Within RPBE-D3//r2SCAN+rVV10, AsH3/Si(100)-p(2×2), clean surface with buckled dimers (coverage 0.85 per nm², reacted: split into AsH2 (on Si) and H (on Si), 1 As-H bond opened) (remark: the same calculation in r2SCAN+rVV10 missed its lab check; other products may be lower) is found to have an adsorption energy of the reacted state relative to the gas-phase molecule (negative if exothermic) of -1.95 eV.
Within r2SCAN+rVV10, trisilylamine adsorbed on bare Mo(110) (coverage 0.89 per nm², reacted: split into Si3NH7 (on Mo) and 2 × H (on Mo), 2 Si-H bonds opened) (remark: this method missed its lab check; other products may be lower) is found to have an adsorption energy of the reacted state relative to the gas-phase molecule (negative if exothermic) of -6.70 eV.
monatomic O adsorbed on the OH- and H-covered (110) face of GaAs (one OH on every outermost Ga, one H on every outermost As) (coverage 0.74 per nm², reacted: OH (with H from the surface, on As)) was studied in HSE06-D3//r2SCAN+rVV10 (remark: not checked against measurements; the surface is metastable, as it has a lower form; other products may be lower), where its adsorption energy of the reacted state relative to the gas-phase molecule (negative if exothermic) equals -5.05 eV.
GaMe3 adsorbed on bare Cu2O(111) (coverage 0.81 per nm², reacted: split into GaC2H6 (on O) and CH3O (with O from the surface, unbound), 1 Ga-C bond opened) was studied in HSE06-D3//r2SCAN+rVV10 (remark: not checked against measurements; other products may be lower), where its adsorption energy of the reacted state relative to the gas-phase molecule (negative if exothermic) equals -2.47 eV.
HfCp(NMe2)3 adsorbed on hydroxylated monoclinic ZrO2(-111), with 4.5 bridging OH per nm² (coverage 0.75 per nm², reacted: HfC11H24N3 (with H from the surface, on O)) was studied in HSE06-D3//r2SCAN+rVV10 (remark: not checked against measurements; other products may be lower), where its adsorption energy of the reacted state relative to the gas-phase molecule (negative if exothermic) equals -2.21 eV.
Within r2SCAN+rVV10, adsorption structure of PCl3 on bare, non-hydroxylated α-Al2O3(0001) (coverage 0.73 per nm², reacted: split into P (on O) and 3 × Cl (on Al), 3 P-Cl bonds opened) (remark: not checked against measurements; other products may be lower) is found to have an adsorption energy of the reacted state relative to the gas-phase molecule (negative if exothermic) of -4.76 eV.
Within r2SCAN+rVV10, SiBr4 adsorbed on bare Ir(111) (coverage 0.98 per nm², reacted: split into SiBr2 (on Ir) and 2 × Br (on Ir), 2 Br-Si bonds opened) (remark: this method missed its lab check; other products may be lower) is found to have an adsorption energy of the reacted state relative to the gas-phase molecule (negative if exothermic) of -3.39 eV.
Within HSE06-D3//r2SCAN+rVV10, BCl3/GaN(10-10), clean surface (coverage 1.01 per nm², reacted: split into BCl2 (on N) and Cl (on Ga), 1 B-Cl bond opened) (remark: not checked against measurements; other products may be lower) is found to have an adsorption energy of the reacted state relative to the gas-phase molecule (negative if exothermic) of -3.46 eV.
the HCl/anatase TiO2(001) adsorption system with a bare substrate (coverage 0.78 per nm², reacted: split into Cl (on Ti) and H (on O), 1 Cl-H bond opened) was studied in r2SCAN+rVV10 (remark: not checked against measurements; the real surface's reconstruction is left out; other products may be lower), where its adsorption energy of the reacted state relative to the gas-phase molecule (negative if exothermic) equals -2.29 eV.
SiCl4 adsorbed on hydroxylated monoclinic HfO2(-111), with 2.3 terminal OH, 2.3 bridging OH and 2.3 H2O per nm² (coverage 0.76 per nm², reacted: split into SiCl3 (on Hf and O) and Cl (unbound), 1 Si-Cl bond opened) was studied in rev-vdW-DF2//r2SCAN+rVV10 (remark: not checked against measurements; other products may be lower), where its adsorption energy of the reacted state relative to the gas-phase molecule (negative if exothermic) equals -2.15 eV.
adsorbed CH3 on the NH-terminated TiN(111) surface, with NH groups occupying all of the next N positions (coverage 1.08 per nm², reacted: CH4 (with H from the surface, unbound)) was studied in rev-vdW-DF2 (remark: not checked against measurements; an idealized termination; other products may be lower), where its adsorption energy of the reacted state relative to the gas-phase molecule (negative if exothermic) equals -2.02 eV.
Within rev-vdW-DF2, Si2Cl6 adsorbed on the clean W(110) surface (coverage 0.88 per nm², reacted: split into SiCl (on W), SiCl2 (on W) and 3 × Cl (on W), 1 Si-Si and 3 Si-Cl bonds opened) (remark: the same calculation in r2SCAN+rVV10 missed its lab check; other products may be lower) is found to have an adsorption energy of the reacted state relative to the gas-phase molecule (negative if exothermic) of -7.30 eV.
Sn(NMe2)4 adsorbed on bare AlN(10-10) (coverage 0.59 per nm², reacted: split into SnC4H12N2 (on Al and N), C2H6N (on Al and N) and C2H6N (on Al), 2 Sn-N and 1 C-H bonds opened and 1 N-H bond formed) was studied in HSE06-D3//r2SCAN+rVV10 (remark: not checked against measurements; other products may be lower), where its adsorption energy of the reacted state relative to the gas-phase molecule (negative if exothermic) equals -6.93 eV.
Within r2SCAN+rVV10, OH adsorbed on bare θ-TaN(0001), ending in Ta (coverage 1.12 per nm², reacted: split into O (on Ta) and H (on Ta), 1 O-H bond opened) (remark: this method missed its lab check; the surface is metastable, as it has a lower form; other products may be lower) is found to have an adsorption energy of the reacted state relative to the gas-phase molecule (negative if exothermic) of -7.56 eV.
Within rev-vdW-DF2//r2SCAN+rVV10, HBr adsorbed on the hydroxylated (110) surface of rutile SnO2 carrying 4.7 terminal and 4.7 bridging OH per nm² (coverage 0.78 per nm², reacted: split into Br (unbound) and H (on O), 1 Br-H bond opened) (remark: not checked against measurements; depends on the slab's thickness; other products may be lower) is found to have an adsorption energy of the reacted state relative to the gas-phase molecule (negative if exothermic) of -0.75 eV.
CO2 adsorbed on amorphous SiO2 with 4.1 OH per nm² (coverage 0.69 per nm², reacted: its C on 1 O, 1 of its O on 1 Si, inserted into a surface bond, and in the surface 1 Si-O bond opened) was studied in ωB97M-V//r2SCAN+rVV10 (remark: the same calculation in r2SCAN+rVV10 missed its lab check; one small patch, and a learned potential made the glass; the surface is metastable, as it has a lower form; other products may be lower), where its adsorption energy of the reacted state relative to the gas-phase molecule (negative if exothermic) equals -0.50 eV.
Within r2SCAN+rVV10, Br2 adsorbed on Si0.5Ge0.5(100)-(2×1), with one H on each dimer atom (coverage 0.82 per nm², reacted: split into Br (on Ge) and Br (on Si), 1 Br-Br bond opened) (remark: not checked against measurements; one random arrangement of the alloy; other products may be lower) is found to have an adsorption energy of the reacted state relative to the gas-phase molecule (negative if exothermic) of -2.73 eV.
H2S on C-type (bixbyite) In2O3(111) after fluorination to 3.4 bridging F per square nanometre (coverage 0.56 per nm², reacted: split into SH (on In) and H (on O), 1 S-H bond opened) was studied in RPBE-D3//r2SCAN+rVV10 (remark: not checked against measurements; other products may be lower), where its adsorption energy of the reacted state relative to the gas-phase molecule (negative if exothermic) equals -0.79 eV.
Within vdW-DF2, the SOCl2/CoSi2(111) adsorption system, bare substrate with Si-Co-Si trilayer termination (coverage 0.91 per nm², reacted: split into SO (on Co and Si) and 2 × Cl (on Co and Si), 2 S-Cl bonds opened) (remark: not checked against measurements; other products may be lower) is found to have an adsorption energy of the reacted state relative to the gas-phase molecule (negative if exothermic) of -3.84 eV.
Within rev-vdW-DF2, Ge(OEt)4 adsorbed on bare Cu(111) (coverage 0.67 per nm², reacted: split into GeC6H15O3 (on Cu) and C2H5O (on Cu), 1 Ge-O bond opened) (remark: the same calculation in r2SCAN+rVV10 missed its lab check; other products may be lower) is found to have an adsorption energy of the reacted state relative to the gas-phase molecule (negative if exothermic) of -1.91 eV.
PhSH adsorbed on bare RuO2(110) (coverage 0.85 per nm², reacted: split into C6H5S (on Ru) and H (on O), 1 S-H bond opened) was studied in vdW-DF2 (remark: the same calculation in r2SCAN+rVV10 missed its lab check; other products may be lower), where its adsorption energy of the reacted state relative to the gas-phase molecule (negative if exothermic) equals -2.35 eV.
HF adsorbed on the clean Ti(0001) surface (coverage 0.84 per nm², reacted: split into F (on Ti) and H (on Ti), 1 F-H bond opened) was studied in vdW-DF2 (remark: the same calculation in r2SCAN+rVV10 missed its lab check), where its adsorption energy of the reacted state relative to the gas-phase molecule (negative if exothermic) equals -4.02 eV.
trifluoroacetylacetone (enol) adsorbed on β-Si3N4(0001) with 6.0 NH2 and 6.0 NH per nm² (coverage 0.67 per nm², reacted: split into C5H4O2F3 (unbound) and H (on N), 1 O-H bond opened) was studied in HSE06-D3//r2SCAN+rVV10 (remark: not checked against measurements; other products may be lower), where its adsorption energy of the reacted state relative to the gas-phase molecule (negative if exothermic) equals -0.94 eV.
HI adsorbed on bare Ge(100), with buckled dimers (p(2×2)) (coverage 0.78 per nm², reacted: split into I (on Ge) and H (on Ge), 1 I-H bond opened) was studied in rev-vdW-DF2//r2SCAN+rVV10 (remark: the same calculation in r2SCAN+rVV10 missed its lab check), where its adsorption energy of the reacted state relative to the gas-phase molecule (negative if exothermic) equals -1.91 eV.